{"compound": "the aqueous equilibrium [Sn(H2O)5]²⁺ + C6H4O2²⁻ ⇌ [Sn(C6H4O2)(H2O)2] + 3 H2O", "system": "ligand, in any protonation state: catecholate", "method": "ωB97M-V/SMD//B3LYP-D4 with 12 explicit outer waters plus a DLPNO-CCSD(T) correction found without them", "remark": "the same calculation in ωB97M-V/SMD missed its lab check; the method's mean absolute error on like measurements is 2.3 log units", "log10 of the binding constant at 25 °C": 22.2}
{"compound": "V_O containing one H in amorphous In_3Sn_1Zn_2O_x", "system": "EF = CBM, chemical-potential references ½O2, ½H2", "method": "HSE06", "remark": "a learned potential made the glass; not checked against measurements", "standard deviation over sites of the formation energy (charge +1) [eV]": 0.32}
{"compound": "BaZnGe", "space_group": "P6_3/mmc", "system": "relaxed using the r2SCAN functional", "method": "PBEsol + Boltzmann transport with a constant mean free path", "remark": "the same calculation in r2SCAN missed its lab check; the mean Hall coefficient's sign depends on the scattering that is assumed; so anisotropic that a polycrystal's value can lie far from the mean", "ordinary weak-field Hall coefficient at 295 K (negative if electron-like) (field along a) [×10⁻¹⁰ m³/C]": -20.5, "ordinary weak-field Hall coefficient at 295 K (negative if electron-like) (field along c) [×10⁻¹⁰ m³/C]": 7.95, "ordinary weak-field Hall coefficient at 295 K (negative if electron-like) (averaged over directions) [×10⁻¹⁰ m³/C]": -11.0}
{"compound": "saddle point for the gas-phase SiCl(CH3)3 + HCOOH → SiCl(CH3)2(OCHO) + CH4 protonolysis reaction", "system": "on the singlet potential energy surface", "method": "ωB97X-D3(BJ)", "magnitude of the imaginary frequency [cm-1]": 1143, "total Hirshfeld charge on the first reactant's atoms [e]": 0.04}
{"compound": "dhcp La", "system": "relaxed using the r2SCAN functional", "method": "HSE06", "remark": "the structure isn't fully relaxed; the lattice has imaginary phonons at 295 K in one or more functionals", "ballistic conductance per area (across the (0001) plane) [×10¹⁵ S/m²]": 0.619, "ballistic conductance per area (across the (10-10) plane) [×10¹⁵ S/m²]": 0.554, "ballistic conductance per area (across the (11-20) plane) [×10¹⁵ S/m²]": 0.554, "ballistic conductance per area (across the (10-11) plane) [×10¹⁵ S/m²]": 0.568}
{"compound": "La2Si2O7 glass", "system": "reaction La-O + HF → La-F + H-O of one molecule with one La-O bond, one typical reaction site, bond length 2.46 Å, first shell of the attacked La: 6 O, of the leaving O: 1 Si and 2 La at 120° and 132° to the bond", "method": "r²SCAN on r²SCAN+rVV10 geometries", "remark": "the same calculation in r2SCAN+rVV10 missed its lab check on reaction energies; a learned potential made the glass; other bonds change too; the search is unsure in glasses with a metal; the molecule falls apart with no barrier", "reaction energy (from the free gas and the empty glass, negative if favourable) [eV]": -0.40}
{"compound": "otherwise bare GaN(10-10)", "system": "reaction CH3* + H* → CH4(g) (recombinative desorption) at two bonded surface atoms (Ga-CH3 and N-H), 1.32 nm² supercell", "method": "rev-vdW-DF2//r²SCAN+rVV10", "remark": "r2SCAN+rVV10 missed its lab check on barriers", "activation barrier [eV]": 2.33, "reverse barrier (from the adsorbed products) [eV]": 1.03}
{"compound": "non-polar Pbcn phase of HfO2 with 6.25% of the cations replaced by Y and 1.56% of the O sites vacant for charge compensation", "system": "0 GPa, Hf30Y2O63 quasirandom supercell, single configuration", "method": "r²SCAN+rVV10", "remark": "not checked against measurements", "energy relative to the polar Pca21 phase [meV per formula unit]": 89.4}